Formula & Space group & Case & Theory & Remark & Result \\
\hline
reaction [GeF$_4$(OH)$_2$]²⁻ + HF ⇌ [GeF$_5$(OH)]²⁻ + H$_2$O in aqueous solution & - & - & r2SCAN-D4/SMD//B3LYP-D4 with 12 explicit outer waters & not checked against measurements, and ωB97M-V/SMD's mean absolute error on binding constants is 1.8 log units & decadic logarithm of K$_{eq}$ at 25 °C 5.0 \\
*PF$_3$ → *PF$_2$ + *F over Ir(111) & - & - & RPBE//rev-vdW-DF2 & not checked against measurements & ΔE$_{rxn}$ (species adsorbed separately) 0.67 eV \\
oxygen interstitial in a-InGaZnO$_4$ & - & site where the defect of charge 0 relaxes into a peroxide species, one O with Ga and In neighbors at 1.84 and 2.18 Å, its partner with Zn neighbors at 1.98 and 2.02 Å & DD-PBE0 & a learned potential made the glass; not checked against measurements, and a related check on crystals missed; a single hole may be bound too weakly; one site in one model & effective U of the defect -0.71 eV \\
aqueous-phase oxidation of the Ge-H bond in the GeH(GeH$_3$)(OH)-H cluster model of Ge by the HO$_2$⁻ anion & - & 3 more waters included explicitly, 1 mol dm⁻³ etchant, oxidation proceeds stepwise & ωB97M-V/C-PCM//B3LYP-D4 & this method missed its lab check; probably too high, as this functional overestimates saddles with a long O-O bond & Gibbs energy at 25 °C of the 2nd TS (forming bond H–O, breaking bonds Ge–H and O–O) minus that of the separated reactants 109.1 kJ/mol \\
crystalline InF$_3$ & R-3c & etch reaction InF3(s) + HBr(g) → InF2Br(g) + HF(g) & ωB97M-V//r2SCAN+rVV10 & only r2SCAN+rVV10 has a lab check's verdict & ΔE$_{overall}$ per atom removed 2.60 eV \\
3C-SiC & F-43m & Cr on Si's site, charge +2, no free-carrier scattering, 1e20 defects/cm³ & HSE06 (partly with r2SCAN force constants) + T-matrix and Boltzmann transport & the same calculation in r2SCAN missed its lab check on dopants that give free carriers; from a small supercell, whose images affect the defect strongly & mean phonon-defect scattering rate at 2 THz (mass perturbation only) 0.051 ns⁻¹; mean phonon-defect scattering rate at 3 THz (mass perturbation only) 0.30 ns⁻¹; mean phonon-defect scattering rate at 4 THz (mass perturbation only) 1.2 ns⁻¹; mean phonon-defect scattering rate at 6 THz (mass perturbation only) 14 ns⁻¹; mean phonon-defect scattering rate at 8 THz (mass perturbation only) 77 ns⁻¹; mean phonon-defect scattering rate at 12 THz (mass perturbation only) 37 ns⁻¹ \\
the reaction SiBrI3* → SiBrI2* + I* on Si-terminated TiSi(210) (axes b < c < a) & - & - & harmonic transition-state theory on r2SCAN+rVV10//rev-vdW-DF2 & the same calculation in rev-vdW-DF2 missed its lab check on barriers; an adsorbate has partly split; it probably has a faster way to split; further bonds break past the saddle & lg(k$_{fwd}$/s⁻¹) at 200 °C 10.7; lg(k$_{fwd}$/s⁻¹) at 300 °C 10.9; lg(k$_{fwd}$/s⁻¹) at 400 °C 11.1 \\
beta-gallium oxide & C2/m, No. 12 & Zn dopant on a Ga site ($\mathrm{Zn_{Ga}}$), 1 × 10²⁰ cm⁻³ defects of charge -1 on tetrahedral Ga sites, excluding scattering by free carriers, b < c < a setting & HSE06 (partly with r2SCAN force constants) + T-matrix and Boltzmann transport & the same calculation in r2SCAN missed its lab check on dopants that give free carriers; the defect's scattering is probably a little low & κ$_{ph}$ (∥ a, 300 K) 11.8 W m⁻¹ K⁻¹; lattice thermal conductivity along the b axis at 300 K 18.8 W m⁻¹ K⁻¹; lattice thermal conductivity perpendicular to the ab plane at 300 K 15.8 W m⁻¹ K⁻¹ \\
TiO$_2$:Zr (rutile, 1 Zr_Ti in 8 f.u.) & - & coherent (110) epitaxy on IrO$_2$, no misfit relaxation, film symmetry Cm & PBEsol & not checked against measurements; for one orientation of the dopants; its symmetry isn't settled; a negative frequency is imaginary & lowest optical phonon frequency ω(Γ) for the 24-atom cell with no LO-TO correction -9 1/cm; maximum optical phonon frequency at Γ (24-atom cell, LO–TO splitting neglected) 856 1/cm \\
bare (0001) face of ruthenium & - & reaction [I]* + HfCp(NMe2)3 → NMe2* + [I]Hf(C5H5)(NMe2)2 (HfCp(NMe2)3 = (cyclopentadienyl)tris(dimethylamido)hafnium) at a full inhibitor layer of iodoethane (bound by EtI → C2H4* + I* + ½ H2; 2.5 per nm²), supercell area 1.57 nm², p$_{gas}$ = 10 Pa & transition-state theory on optB88-vdW//r2SCAN+rVV10 & not checked against measurements; from a constrained structure, not a true saddle; with estimated vibrations & log10 of the first-order rate constant for reaction of the adsorbed species, in s⁻¹, at 250 °C -12.8 \\
aqueous cleavage of the Si-H bond of Si(OSiH3)2(SiH3)-H (a cluster model of silicon's native oxide) by water & - & in neat water with 3 additional explicit waters, associative route & B3LYP-D4/C-PCM & this method missed its lab check & Gibbs free energy increase at 25 °C between the two points that define the ωB97M-V barrier 108.8 kJ/mol \\
transfer of one chlorine atom from adsorbed Mo(OH)Cl$_2$ to the Mo/N-terminated β-Mo$_2$N(001) surface to leave adsorbed Mo(OH)Cl & - & - & rev-vdW-DF2 & this method missed its lab check & activation barrier relative to the adsorbed reactant 0.04 eV \\
gaseous H2S & - & name: hydrogen sulfide & ωB97M-V//ωB97X-D3(BJ) & - & cation energy change on optimisation from the neutral molecule's geometry -0.01 eV \\
wurtzite zinc oxide & P6$_3$mc, No. 186 & interstitial H ($\mathrm{H_{i}}$), charge state +1, free-carrier scattering neglected, defect concentration 1 × 10²⁰ cm⁻³, directionally averaged & PBEsol (partly with r2SCAN force constants) + T-matrix and Boltzmann transport & the same calculation in r2SCAN missed its lab check on dopants that give free carriers; the defect's scattering is probably a little low; rough, as an atom is too loosely held to be harmonic & k$_L$ (T = 300 K, boundary scattering length 20 nm) 8.41 W m⁻¹ K⁻¹; k$_L$ (T = 300 K, boundary scattering length 100 nm) 14.2 W m⁻¹ K⁻¹; k$_L$ (T = 300 K, boundary scattering length 1000 nm) 20.5 W m⁻¹ K⁻¹ \\
isolated neutral Br–Mo atom pair & - & lowest electronic state found, classical scattering, repulsive part of the potential, vs. center-of-mass energy & scalar-relativistic r2SCAN & not checked against measurements & momentum-transfer cross section at 100 eV 4.74 Å²; momentum-transfer cross section at 300 eV 2.96 Å²; momentum-transfer cross section at 1000 eV 1.57 Å²; momentum-transfer cross section at 3000 eV 0.829 Å² \\
gas-phase reaction Hf(NHtBu)(OMe)3 → Hf(NH2)(OMe)3 + Me2C=CH2 & - & - & PBE0-D3(BJ) & not checked against measurements & ΔH‡_298K for a single step 282.3 kJ/mol; entropy of activation at 298 K and 1 bar (one step) 2 J/(mol K) \\